Simulation summary

Q: What does Boltzmann equation in r2SCAN give for 4H-gallium(III) nitride (P6₃mc) (temperature: 300)?
A: The orientationally averaged κ_lat at 300 K from r2SCAN is 177.2 W/m·K, the 300 K lattice thermal conductivity (LTC) in the lowest-κ direction from r2SCAN Boltzmann transport calculations is 162.89 W/m·K, the κL,max/κL,min at 300 K (r2SCAN, BTE) is 1.13, the r2SCAN BTE mode-averaged phonon linewidth normalized by frequency at 300 K is 0.16 % and the fractional contribution of intermode tunnelling to κph at T = 300 K from the phonon Boltzmann equation in r2SCAN is 0.08 %.
Measurements on GaN (phase not stated) find a thermal conductivity of 210 W/(m K) (298 K, high-quality single crystal).

Task: estimate the Boltzmann equation in r2SCAN result for PbThTeO6 (P212121) (temperature: 300).
Answer: orientationally averaged κ_lat at 300 K from r2SCAN 1.92 W/m·K, 300 K lattice thermal conductivity (LTC) in the lowest-κ direction from r2SCAN Boltzmann transport calculations 1.77 W/m·K, κL,max/κL,min at 300 K (r2SCAN, BTE) 1.13, mean phonon Γ/ω (r2SCAN, 300 K) 2.4 % and fractional contribution of intermode tunnelling to κph at T = 300 K from the phonon Boltzmann equation in r2SCAN 17.05 %

Q: What does Boltzmann equation in r2SCAN give for As1 K3 Li1 Na2 P17 (P1) (temperature: 300)?
A: The orientationally averaged κ_lat at 300 K from r2SCAN is 0.32 W/m·K, the 300 K lattice thermal conductivity (LTC) in the lowest-κ direction from r2SCAN Boltzmann transport calculations is 0.31 W/m·K, the κL,max/κL,min at 300 K (r2SCAN, BTE) is 1.09, the r2SCAN BTE mode-averaged phonon linewidth normalized by frequency at 300 K is 6.69 % and the fractional contribution of intermode tunnelling to κph at T = 300 K from the phonon Boltzmann equation in r2SCAN is 49.71 %.

Q: What does Boltzmann equation in r2SCAN give for ScSbO4 (Cmmm) (temperature: 300)?
A: The orientationally averaged κ_lat at 300 K from r2SCAN is 34.3 W/m·K, the 300 K lattice thermal conductivity (LTC) in the lowest-κ direction from r2SCAN Boltzmann transport calculations is 19.92 W/m·K, the κL,max/κL,min at 300 K (r2SCAN, BTE) is 2.64, the r2SCAN BTE mode-averaged phonon linewidth normalized by frequency at 300 K is 0.94 % and the fractional contribution of intermode tunnelling to κph at T = 300 K from the phonon Boltzmann equation in r2SCAN is 0.81 %.

Task: estimate the Boltzmann equation in r2SCAN result for TlYTe2 (R-3m) (temperature: 300).
Answer: orientationally averaged κ_lat at 300 K from r2SCAN 1.05 W/m·K, 300 K lattice thermal conductivity (LTC) in the lowest-κ direction from r2SCAN Boltzmann transport calculations 0.90 W/m·K, κL,max/κL,min at 300 K (r2SCAN, BTE) 1.26, r2SCAN BTE mode-averaged phonon linewidth normalized by frequency at 300 K 3.62 % and fractional contribution of intermode tunnelling to κph at T = 300 K from the phonon Boltzmann equation in r2SCAN 6.45 %

Q: What does Boltzmann equation in r2SCAN give for S2 Si1 Zn2 (Pmn2₁) (temperature: 300)?
A: The orientationally averaged κ_lat at 300 K from r2SCAN is 15.7 W/m·K, the r2SCAN BTE mode-averaged phonon linewidth normalized by frequency at 300 K is 1.53 % and the fractional contribution of intermode tunnelling to κph at T = 300 K from the phonon Boltzmann equation in r2SCAN is 3.20 %.

Task: estimate the Boltzmann equation in r2SCAN result for Ca2 La1 O6 Ta1 (P2₁) (temperature: 300).
Answer: orientationally averaged κ_lat at 300 K from r2SCAN 2.01 W/m·K, 300 K lattice thermal conductivity (LTC) in the lowest-κ direction from r2SCAN Boltzmann transport calculations 1.99 W/m·K, κL,max/κL,min at 300 K (r2SCAN, BTE) 1.03, mean phonon Γ/ω (r2SCAN, 300 K) 3.9 % and fractional contribution of intermode tunnelling to κph at T = 300 K from the phonon Boltzmann equation in r2SCAN 26.67 %

Q: What does Boltzmann equation in r2SCAN give for Ba1 Cs1 O4 V1 (P2₁2₁2₁) (temperature: 300)?
A: The orientationally averaged κ_lat at 300 K from r2SCAN is 0.85 W/m·K, the 300 K lattice thermal conductivity (LTC) in the lowest-κ direction from r2SCAN Boltzmann transport calculations is 0.74 W/m·K, the κL,max/κL,min at 300 K (r2SCAN, BTE) is 1.35, the r2SCAN BTE mode-averaged phonon linewidth normalized by frequency at 300 K is 4.61 % and the fractional contribution of intermode tunnelling to κph at T = 300 K from the phonon Boltzmann equation in r2SCAN is 29.01 %.